Simulation summary

Compound & Symmetry & Case & Functional & Remark & Result \\
\hline
(CoxCr1−x)2B (x = 0.75) & I4/mcm & random alloy & r2SCAN meta-GGA & - & average magnitude of the local Co spin moment (atomic spheres) 1.31 Bohr magnetons; average magnitude of the local Cr spin moment (atomic spheres) 1.35 Bohr magnetons; average magnitude of the local B spin moment (atomic spheres) 0.06 Bohr magnetons \\
CaTe3O8 & C2/c & - & r²SCAN with HSE06 band edges & - & p-type Fermi-level pinning energy relative to the valence band maximum 0.92 eV \\
ZnO & - & He migration by the interstitial mechanism, wurtzite, charge 0 & r2SCAN meta-GGA & this method missed its lab check & migration barrier along [0 0 1] 0.93 eV \\
V2O3(SeO4)2 & C2/c & lithium at an interstitial site, μi fixed by the host's decomposition phases & r²SCAN with HSE06 band edges & - & formation energy E_f of the defect with charge +1 for a Fermi level at the top of the valence band -1.83 eV; formation energy E_f of the defect with charge 0 for a Fermi level at the top of the valence band 1.08 eV \\
beta-Ga2O3 & - & substitutional calcium impurity at the gallium site complexed with a substitutional tin impurity at the gallium site & HSE06 hybrid DFT & shallow levels aren't counted & max. stable charge state 1 e; lowest stable q 0 e \\
Te2SeO7 & Pmn21 & substitutional nitrogen impurity at the oxygen site, 4b lattice site, (x, y, z) = (0.16, 0.43, 0.24), host decomposition phases as chemical reservoirs & r²SCAN+rVV10 with HSE06 band edges & - & formation energy (EF = Eg/2) 3.55 eV \\
natrolite (Na2Al2Si3O10·2H2O) & - & (100) surface plane, a half layer of O termination above SiOH, a half layer of O and O & r2SCAN meta-GGA & - & surface energy γ 1.09 J m-2 \\
RhV2Te6 & C2/m & - & r²SCAN+rVV10 & - & exfoliation energy 23.6 meV/Å²; energy cost per atom of exfoliating a layer 94 meV/atom; single-layer electronic density of states at the Fermi energy 0.27 per eV per atom; Φ_monolayer 4.84 eV; layer thickness d (between outermost atomic centres) 3.70 Å \\